Computed values

a single Cu adatom on Cu(100) with Mg in a quarter of its top layer by RPBE (remark: not checked against measurements; the adatom is metastable, as it's lower once it enters or rearranges the surface; the added element's arrangement is assumed) → hopping diffusion barrier E_hop along the lowest-barrier direction 0.453 eV, activation energy for adatom exchange with a surface atom 0.267 eV
single Cu atom adsorbed on a pseudomorphic W bilayer on Mo(110) by GGA-PBEsol (remark: not checked against measurements; the added element's arrangement is assumed) → hopping diffusion barrier E_hop along the lowest-barrier direction 0.318 eV
single Ru atom adsorbed on a pseudomorphic Pd bilayer on W(110) by GGA-PBEsol (remark: not checked against measurements; the adatom is metastable, as it's lower once it enters or rearranges the surface; the added element's arrangement is assumed) → hopping diffusion barrier E_hop along the lowest-barrier direction 0.840 eV, activation energy for adatom exchange with a surface atom 0.317 eV
a single Rh adatom on Rh(111) with Ta in a quarter of its top layer by RPBE (remark: not checked against measurements; the program warned about an electronic state; the added element's arrangement is assumed) → hopping diffusion barrier E_hop along the lowest-barrier direction 0.618 eV
isolated Ru adatom on a monolayer of Ag grown pseudomorphically on Ru(0001) by GGA-PBEsol (remark: not checked against measurements; the added element's arrangement is assumed) → hopping diffusion barrier E_hop along the lowest-barrier direction 0.040 eV
isolated Mo adatom on Co(0001) with 25% Ir in the top layer by r2SCAN+rVV10 (remark: not checked against measurements; functionals disagree on its spin; the added element's arrangement is assumed) → hopping diffusion barrier E_hop along the lowest-barrier direction 0.247 eV
isolated Cu adatom on Ta(110) with 25% Ge in the top layer by GGA-PBEsol (remark: not checked against measurements; the clean slab's structure differs between functionals; the added element's arrangement is assumed) → hopping diffusion barrier E_hop along the lowest-barrier direction 0.512 eV, activation energy for adatom exchange with a surface atom 0.452 eV
single Cu atom adsorbed on a pseudomorphic Pt bilayer on Ir(111) by RPBE (remark: not checked against measurements; the added element's arrangement is assumed) → hopping diffusion barrier E_hop along the lowest-barrier direction 0.135 eV
adsorbed Ir monomer on fully F-capped Si(111) (one F per topmost Si) by r2SCAN+rVV10 (remark: this method missed its lab check on barriers; it lies within the top layers, so is no ordinary adatom; may depend on the cell and k-mesh; an idealized termination) → hopping diffusion barrier E_hop along the lowest-barrier direction 2.038 eV